Simulation summary

Within PBEsol, Si: the Si(001) surface with 1 Cl, 3 Ge and 2 Si added, structure 83a1b3 is found to have an E − E_start of -0.57 eV.